Simulation summary

1. Ni4Sn5Ge3 (P-43m), +1.6% uniaxial strain along [001]: PET-OMat-S (machine-learned potential) lowest ω_opt(Γ) (< 0 if imaginary) 36.88 cm^-1
2. Ti2PtNiSi2 (Pmn21), on the lattice of Ti2PtPdSi2: DFT-r2SCAN (remark: doubtful: the average over energy may be far from the value at the Fermi level itself, and can even change the other way) DOS near EF (about ±0.4 eV) 0.475 states/eV per atom
3. EuCuSF (P4/nmm): HSE12s net magnetic moment μ 1.75 μB per atom
4. Ti3C2 (P-3m1): rev-vdW-DF2 theoretical band gap 0.00 eV
5. Cd4Se3O (P-43m): DFT-PBEsol E_f -0.61 eV/atom
6. CoPdAs (F-43m): DFT-PBEsol E_f -0.16 eV/atom
7. Cr6N (P-31m): DFT-PBEsol lowest ω_opt(Γ) (< 0 if imaginary) 117.4 cm^-1
8. C49 hafnium disilicide (Cmcm), +1% biaxial strain in the (010) plane: DFT-r2SCAN lowest ω_opt(Γ) (< 0 if imaginary) 107.6 cm^-1
9. CaPbWO6 (P312): DFT-PBEsol me* 0.48 m0
10. BaCdAl (I4/mmm), on the lattice of BaMgAl: DFT-r2SCAN lowest ω_opt(Γ) (< 0 if imaginary) 61.15 cm^-1
11. IrPtSi (F-43m): vdW-DF3-opt2 DOS near EF (about ±0.2 eV) 0.297 states/eV per atom, mean magnitude of the group velocity on the Fermi surface 10.48 10⁵ m/s, isotropic shear modulus μ (Hill approximation) 89.74 GPa, Hill-averaged Young's modulus 239.9 GPa, elastic stiffness coefficient c11 457.0 GPa, elastic stiffness coefficient c12 139.2 GPa
12. magnesium boron nitride (Mg3BN3) (P4/mmm), started as Pmmm: AFQMC crystal binding energy relative to isolated atoms 4.568 eV/atom
13. ZrMoZn6 (P4/mmm): DFT-HSE06 cell volume per atom 15.8 Å³ per atom
14. Nb4Se5STe2 (P1): r2SCAN+D3(BJ) lowest ω_opt(Γ) (< 0 if imaginary) 78.96 cm^-1
15. Fr2CdH4 (I4/mmm), +1.8% shear strain between [001] and [110]: DFT-HSE06 lowest ω_opt(Γ) (< 0 if imaginary) -186.5 cm^-1
16. MgHgTe2 (P-4m2): DFT-HSE06 theoretical band gap 1.36 eV
17. KAuCdS2 (P2/c): DFT-PBEsol static k value 10.3
18. MgCu5 (P-62m): r2SCAN+D3(BJ) cell volume per atom 12.1 Å³ per atom
19. InAuCu2Sn8 (I4/mmm): DFT-r2SCAN (remark: without LO-TO splitting) highest-frequency Γ mode without LO–TO splitting 151 cm^-1
20. HfZr3Au2 (P4mm): BEEF-vdW E_f -0.39 eV/atom
21. GaAl3N4 (P-43m), +0.75% biaxial strain in the (001) plane: vdW-DF2 E(ε) − E(0) 1.024 meV atom⁻¹, average in-plane stress (σxx + σyy)/2 (tensile > 0) 2.006 GPa
22. MgCd2WO6 (R3), +1.5% shear strain between [0001] and [11-20]: PET-MAD-S 1.6 (machine-learned potential) E(ε) − E(0) 0.520 meV atom⁻¹, shear stress component 0.989 GPa
23. Cu2ZnSnS4 (I-42m), +1.5% uniaxial strain along [100]: DFT-r2SCAN lattice parameter c 10.80 Å, ρ 4.588 g/cm3, avg. NN distance rNN 2.322 Å, shortest bond length from Zn to its first coordination sphere 2.351 Å, longest center-to-vertex distance in the Zn coordination polyhedron 2.351 Å, mean strain normal to the load axis -0.580 %; vs experiment: unstrained Cu2ZnSnS4 (kesterite, I-42m): a = 5.427, c = 10.848 Å (powder, X-ray diffraction), density = 4.54 g/cm³ (powder, measured density, not X-ray, direct density measurement)
24. Zn2SnSiO6 (R3), +3.6% biaxial strain in the (11-20) plane, other dimensions held: DFT-r2SCAN E(ε) − E(0) 37.08 meV atom⁻¹, average in-plane stress (σxx + σyy)/2 (tensile > 0) 15.41 GPa